Compound & Space group & Theory & Remark & Result \\
\hline
LaGaTeSe & Pmc21 & PBEsol & doubtful: the gap is so narrow that the bands may be inverted & harmonic mean of the directional hole effective masses 0.229 m_e \\
NaSrScF6 & No. 149 & PBEsol & doubtful & harmonic mean of the directional hole effective masses 7.069 m_e \\
NaAgS & No. 216 & PBEsol & doubtful: the gap is so narrow that the bands may be inverted & harmonic mean of the directional hole effective masses 0.161 m_e \\
Cs3AgBr4 & No. 221 & PBEsol & doubtful & harmonic mean of the directional hole effective masses 1.264 m_e \\
Cs2K2AgAuSb2 & No. 2 & HLE16 & - & harmonic mean of the directional hole effective masses 3.547 m_e \\
double perovskite Cs2NaLuBr6 & - & r2SCAN & doubtful & harmonic mean of the directional hole effective masses 1.384 m_e \\
Sr3Sc2Li2O5Se2 & No. 139 & r2SCAN & - & harmonic mean of the directional hole effective masses 0.858 m_e \\
ScPtP & No. 216 & r2SCAN & - & harmonic mean of the directional hole effective masses 0.114 m_e \\
CsBa2TaO5 & No. 71 & r2SCAN+D3(BJ)-ATM & - & harmonic mean of the directional hole effective masses 2.466 m_e \\
Na2LiZr3Rh3Sn3 & No. 44 & HISS & - & harmonic mean of the directional hole effective masses 0.488 m_e; Hill-averaged shear modulus G_H 71.97 GPa; VRH-averaged elastic modulus E 183.0 GPa; maximum zone-centre vibrational frequency of the computational cell 405.6 cm⁻¹; mixing enthalpy with respect to F-43m LiZrRhSn and F-43m NaZrRhSn 4.739 meV atom⁻¹; Poisson's ratio (Voigt–Reuss–Hill average) 0.271 \\
CdSnSeO6 & No. 149 & r2SCAN & - & harmonic mean of the directional hole effective masses 1.388 m_e \\
K2HfBrI5 & I4mm & TASK & doubtful & harmonic mean of the directional hole effective masses 0.849 m_e \\
CsKNa2Te2 & P-3m1 & r2SCAN & - & harmonic mean of the directional hole effective masses 0.796 m_e \\
LiYSTe & No. 156 & mBEEF & - & harmonic mean of the directional hole effective masses 0.439 m_e \\
Ag3WO3F3 & R3 & TM & doubtful & harmonic mean of the directional hole effective masses 3.934 m_e \\
CaIn2O4 & Fd-3m & r2SCAN+rVV10 & doubtful & harmonic mean of the directional hole effective masses 1.777 m_e \\
SrMg5P4 & No. 164 & PBEsol & - & harmonic mean of the directional hole effective masses 0.303 m_e; Hill-averaged shear modulus G_H 34.46 GPa; VRH-averaged elastic modulus E 86.97 GPa; elastic tensor component C11 111.7 GPa; elastic tensor component C12 49.33 GPa \\
Na2InSbI3Br3 & P1 & PBEsol & - & harmonic mean of the directional hole effective masses 0.319 m_e; Hill-averaged shear modulus G_H 4.44 GPa; VRH-averaged elastic modulus E 12.07 GPa; maximum zone-centre vibrational frequency of the computational cell 159.1 cm⁻¹; mixing enthalpy with respect to R3 Na2InSbI6 and R3 Na2InSbBr6 9.989 meV atom⁻¹; Poisson's ratio (Voigt–Reuss–Hill average) 0.358 \\
ordered Mo0.25W0.75O3 & No. 6 & r2SCAN & doubtful & harmonic mean of the directional hole effective masses 1.557 m_e \\
As4SeS3Cl4 & No. 8 & rVV10 & - & harmonic mean of the directional hole effective masses 1.728 m_e; maximum zone-centre vibrational frequency of the computational cell 318.9 cm⁻¹ \\
KAlSe2 & I-42d & LAK & - & harmonic mean of the directional hole effective masses 0.831 m_e \\
NaLi5Br2I4 & No. 65 & r2SCAN & - & harmonic mean of the directional hole effective masses 0.961 m_e; maximum zone-centre vibrational frequency of the computational cell 263.5 cm⁻¹ \\
ZnScGaS3Te & No. 1 & PBEsol & doubtful & harmonic mean of the directional hole effective masses 0.562 m_e \\
KScIn2Br6 & No. 146 & PBEsol & - & harmonic mean of the directional hole effective masses 1.556 m_e; Hill-averaged shear modulus G_H 3.08 GPa; VRH-averaged elastic modulus E 8.59 GPa; elastic tensor component C11 23.41 GPa; elastic tensor component C12 19.25 GPa \\
SrGe2Se3 & No. 164 & LDA & - & harmonic mean of the directional hole effective masses 0.255 m_e; Hill-averaged shear modulus G_H 39.19 GPa; VRH-averaged elastic modulus E 97.18 GPa; elastic tensor component C11 108.4 GPa; elastic tensor component C12 26.90 GPa \\
yttrium niobate & No. 13 & LDA & - & harmonic mean of the directional hole effective masses 1.733 m_e \\
In4Al2PAs5 & No. 156 & r2SCAN & - & harmonic mean of the directional hole effective masses 0.163 m_e \\
MgCdGe2P4 & No. 82 & PBEsol+D3(BJ) & - & harmonic mean of the directional hole effective masses 0.239 m_e \\
Al2Se5 & No. 12 & r2SCAN+D3(BJ) & - & harmonic mean of the directional hole effective masses 0.815 m_e \\
PbMg3SSe3 & No. 25 & GLLB-SC & doubtful & harmonic mean of the directional hole effective masses 0.640 m_e \\
KAgAlGaS4 & No. 82 & r2SCAN & - & harmonic mean of the directional hole effective masses 1.965 m_e; maximum zone-centre vibrational frequency of the computational cell 442.0 cm⁻¹; mixing enthalpy with respect to I-42m KAgGa2S4 and I-42m KAgAl2S4 0.883 meV atom⁻¹ \\
InAl4N5 & Imm2 & r2SCAN & doubtful & harmonic mean of the directional hole effective masses 1.111 m_e \\